Simulation summary

We ran r2SCAN-D4//ωB97X-D3(BJ) on the gas-phase reaction e + SbH$_{2}$(NiPr$_{2}$) → SbH$_{2}$ + NiPr$_{2}$⁺ + 2e with rearrangement of the cation (remark: not checked against measurements) and found that its thermochemical threshold energy at 0 K is 6.45 eV. We ran CCSD(T)//ωB97X-D3(BJ) on the gas-phase dissociative electron attachment e⁻ + Ta(NEt)Br3 → Ta(NEt)Br2⁻ + Br (remark: not checked against measurements; a ground state's spin is unsure) and found that its thermochemical threshold energy at 0 K is 2.62 eV. When RuCp2 adsorbed on bare 4H-SiC(11-20) (undissociated, 0.93 molecules/nm²) is calculated with r2SCAN+rVV10 (remark: partly dissociated, with a bond stretched by over 18%), the largest change in C-H bond length on adsorption is 0.025 Å. When the O vacancy paired with a Ca-on-Hf substitution in monoclinic hafnium(IV) oxide (charge -1, spin 1/2, on the O site with 3 Hf at a mean 2.08 Å, about C1 symmetry, nucleus: Hf with 6 O at 2.04 to 2.23 Å, 3.44 Å from the atom with the most spin) is calculated with DD-PBE0 on HSE06 geometries, the net spin on the atom (in its Voronoi cell) is 0.228 electrons. When B hopping between interstitial positions in Ta$_{4}$N$_{5}$ in I4/m, No. 87 (rate-limiting saddle point for migration along [001], 1 N around B, N host atoms displaced from ideal positions) is calculated with r²SCAN, the shortest B-N distance is 1.27 Å, the distance of B from the nearest ideal N site (a vacated one) is 0.62 Å and the length of B's hop is 1.28 Å. We ran PBEsol ΔSCF on HSE06 geometries on an O atom (bonded to 1 Si at 1.69 Å and 2 Hf at 2.14 to 2.19 Å; 2.7 Å from the defect's centre; 0.1 Å into the monoclinic HfO2 from the interface) at an O vacancy with added N (charge -1; 0.3 Å into the monoclinic HfO2 from the interface) in a stack of (001)-oriented monoclinic HfO$_{2}$ on amorphous SiO$_{2}$ (remark: atoms' shifts narrowly missed their lab check; one small model of the interface) and found that its core-level O 1s binding-energy shift (relative to the mean line inside the monoclinic HfO2 without the defect) is 0.49 eV, its initial-state part of the O 1s shift (relative to the mean line inside the monoclinic HfO2 without the defect) is -0.01 eV and its final-state (screening) part of the O 1s shift (relative to the mean line inside the monoclinic HfO2 without the defect) is 0.50 eV. When the H interstitial in cubic yttrium sesquioxide (net magnetization 0 μB (q = +1), 1 μB (q = 0)) is calculated with HISS (remark: one charge is never the lowest (negative U); such values missed their lab check), the relaxation energy (charge +1, from the geometry of charge 0) is 1.45 eV, the Huang Rhys factor (charge +1, from the geometry of charge 0) is 38, the effective phonon energy (charge +1, along the +1/0 configuration coordinate) is 34 meV and the effective phonon energy (charge 0, along the +1/0 configuration coordinate) is 34 meV. When a Ga atom (bonded to 5 O; 3.16 Å from the defect) at an O vacancy with one H 3.4 Å away (charge -1; as H on metal; the missing O was bonded to 2 Ga and 2 Zn; the metals nearest to the vacant site are Zn at 1.3 Å, Zn at 1.6 Å, Ga at 2.3 Å, In at 2.8 Å and Ga at 3.2 Å) in amorphous InGaZnO$_{4}$ quenched at 3 K/ps is calculated with r²SCAN (remark: not checked against measurements; a learned potential made the glass; it may ionize in a larger cell; metals trap two of the electrons, and in HSE06 such forms are almost never as stable as charge +1; without the cell's charged background, about 0.2 eV higher per unit of positive charge; with the core hole its sign may differ), the initial-state Ga 1s binding-energy shift (relative to its element's mean in the defect-free film) is -0.24 eV and the initial-state Ga 1s binding-energy shift (relative to the same atom without the defect) is -0.16 eV. When interstitial Cr in diamond-cubic Ge in Fd-3m (at the measured lattice, charge +1, spin 5/2, about Td symmetry, nucleus: Ge with 4 Ge at 2.45 Å, 6.19 Å from the atom with the most spin, mean of 12 alike) is calculated with r2SCAN on HSE06 geometries, the net spin on the atom (in its Voronoi cell) is 0.004 electrons. When an O atom (in a molecule with no bond to the surface; bonded to C and Si; one of 3 alike) of intact adsorbed (3-aminopropyl)triethoxysilane on (0001)-oriented β-Si$_{3}$N$_{4}$ with surface concentrations of 6.0 × 10¹⁴ NH$_{2}$/cm² and 6.0 × 10¹⁴ NH/cm² (surface coverage 0.67 nm⁻²) is calculated with PBEsol ΔSCF on r2SCAN+rVV10 geometries (remark: not checked against measurements), the core-level O 1s binding-energy shift (relative to O bonded to C and Si in gaseous APTES) is -0.65 eV. We ran PBEsol on HSE06 geometries on the N self-interstitial paired with a Mn-on-Ga substitution in alpha-gallium mononitride (charge -1, spin 2, about Cs symmetry, nucleus: Ga with 4 N at 1.92 to 1.96 Å, 3.19 Å from the atom with the most spin, mean of 2 alike) and found that its quadrupole coupling eQVzz/h of ⁶⁹Ga is -12.4 MHz and its net spin on the atom (in its Voronoi cell) is 0.010 electrons. When Rh at the [1-210](10-12) STGB in hcp Ru (tilt axis [1-210], boundary plane (10-12)) (solute concentration at the boundary of 1 atom/0.69 nm²) is calculated with RPBE (remark: the same calculation in r2SCAN missed its lab check), the segregation energy from a substitutional site in bulk Ru (negative if bound) (most stable site) is -0.09 eV. When Al(CH$_{3}$)$_{2}$I* dissociating to Al(CH$_{3}$)I* + CH$_{3}$* on Al/Cu-terminated η2 CuAl(001) in the b < c < a axis convention is calculated with rev-vdW-DF2 (remark: this method puts whole depositions too far uphill), the reaction energy (each species adsorbed separately) is -0.08 eV. We ran LAK on r2SCAN geometries on an O atom (bonded to 3 In and 1 Zn; 2.59 Å from the defect) at interstitial H (charge +1; as a hydroxyl; nearest metals In at 2.4 Å, Zn at 2.6 Å, In at 2.6 Å, In at 2.9 Å and Ga at 3.0 Å) in In-Ga-Zn oxide (amorphous, 3:1:1 metal atomic ratio) (remark: such values missed their lab check; a learned potential made the glass) and found that its quadrupole coupling C_Q of ¹⁷O is 2.23 MHz. We ran r2SCAN+rVV10 on the band of the scissor of CH2 bonded to C and Ru (one mode per cell) at the reacting site after the step Ru(dmbd)(CO)3 → Ru(dmbd)(CO)2* + CO (dmbd = 2,3-dimethylbutadiene) on hydroxylated (0001) surface of α-Al$_{2}$O$_{3}$ at a bridging OH coverage of 15.3 nm⁻² (cell area 1.4 nm²) (remark: such values missed their lab check in r2SCAN+rVV10; the product may have lower forms) and found that its harmonic wavenumber is 1492 cm-1. When the reaction Ga(CH3)2* → GaCH3* + CH3* (decomposition of an adsorbed fragment; the group's CH3 moves to a surface Al atom that is three or more bonds from its site, and its Ga atom bonds to a surface As atom that is two bonds from its site) at two bonded surface atoms (Al-CH3 and As-Ga(CH3)2) on AlAs (110) surface, otherwise clean (1.36 nm² surface cell) is calculated with transition-state theory on ωB97M-V//r2SCAN+rVV10 (remark: r2SCAN+rVV10 missed its lab check on barriers), the log10 of the rate constant of crossing the barrier in s⁻¹ (400 °C) is 5.8, the log10 of the rate constant of crossing the barrier in s⁻¹ (550 °C) is 7.1 and the log10 of the rate constant of crossing the barrier in s⁻¹ (700 °C) is 7.9. When an O atom (bonded to 2 Ga and 2 Zn; 2.50 Å from the defect) at an O vacancy (charge 0; the missing O was bonded to 2 Ga and 1 Zn; nearest metals Zn at 1.6 Å, Ga at 1.7 Å, Ga at 2.3 Å, Ga at 2.8 Å and Zn at 3.7 Å) in amorphous In-Ga-Zn oxide (In:Ga:Zn = 1:2:1) is calculated with HSE06 on r2SCAN geometries (remark: such values missed their lab check; a learned potential made the glass), the quadrupole coupling C_Q of ¹⁷O is -4.53 MHz. When a 4-atom Fe cluster on the bare, p(2×2)-reconstructed Si(100) surface with buckled dimers (adsorbed without reacting with the surface) is calculated with HSE06+D3(BJ)//r2SCAN+rVV10 (remark: the same calculation in r2SCAN+rVV10 missed its lab check; an atom lies within the surface; may include a change of the surface itself; the lowest form lies wholly beneath the top layer; the two forms lie at unlike depths, so it's no preference of shape; another search's cluster is lower in this method; rests on an intact structure that is metastable against reacting with the surface; its magnetic state differs between methods; the flat form isn't level), the energy of the heaped or upright form less the flat-lying form is -0.14 eV. We ran r2SCAN+rVV10//rev-vdW-DF2 on the reaction MoH2(EtCp)2* + O* → MoH2(cyclo[C(CH2CH2)CHCHCHCH])(EtCp)* + OH* on Mo(110) precovered with 9.1 O per nm² (1.75 nm² cell) (remark: the same calculation in rev-vdW-DF2 missed its lab check on clean surfaces' barriers; an adsorbate's ring lies on the surface, and has nearly left its metal) and found that its activation barrier from the separately adsorbed reactants is 2.54 eV. We ran r2SCAN+rVV10 on one Xe atom in amorphous GeS2 (at one cell's bottleneck, in a ring of 12 Ge and 12 S atoms, centred 2.73 Å from the nearest atom of the undisturbed glass, closest contact Xe to S 3.35 Å, at the transition state) (remark: a learned potential made the glass; the top is approximate, as no saddle converged) and found that its Bader charge of Xe is 0.02 e, its largest displacement of an atom of the glass is 0.73 Å and its strain energy of the glass is 0.47 eV. We ran PBEsol on HSE06 geometries on the H interstitial paired with a La-on-Zr substitution in hafnium zirconate in Pc, No. 7 (polar orthorhombic phase, Hf and Zr in alternate (001) planes, charge +1, spin 1/2, about C1 symmetry, nucleus: La with 8 O at 2.30 to 2.91 Å and 1 H at 2.92 Å, part of the defect, 2.31 Å from the atom with the most spin) (remark: a lower, rearranged state exists) and found that its net spin on the atom (in its Voronoi cell) is 0.036 electrons. When N on S's site in zinc-blende ZnS in F-43m (net spin 1 μB at charge 0 and 0 μB at charge -1) is calculated with r²SCAN (remark: one charge would lose its carrier to a band; from an extrapolated curve; such values missed their lab check), the relaxation energy (charge 0, from the geometry of charge -1) is 0.18 eV. When an In atom (with a share of the trapped electrons; neighbours O at 2.14, 2.25, 2.26 and 2.27 Å; nearest metal In at 3.03 Å; 3.35 Å from the defect) at interstitial H (charge -1; as a hydroxyl; nearest metals Zn at 2.5 Å, In at 2.6 Å, In at 2.6 Å, In at 2.7 Å and In at 3.1 Å) in a-InZnO (In:Zn = 5:1) is calculated with r²SCAN (remark: a learned potential made the glass; it may ionize in a larger cell; metals trap two of the electrons, and in HSE06 such forms are almost never as stable as charge +1; includes a lasting rearrangement of the glass), the gain of s electrons in the atom's sphere (relative to the same atom without the defect) is 0.12. When wurtzite ZnO with 25% Li and 25% Al on the cation sublattice (zero stress, one Zn$_{24}$Li$_{12}$Al$_{12}$O$_{48}$ SQS supercell, coherent switching path through the planar layered-hexagonal structure) is calculated with r2SCAN+rVV10 (remark: not checked against measurements), the switching barrier is 60.3 meV per formula unit, the energy of the reversed state relative to the start, with the dopants left in place is 3.0 meV per formula unit and the spontaneous polarization (half the charge switched along c) is 86.0 μC/cm².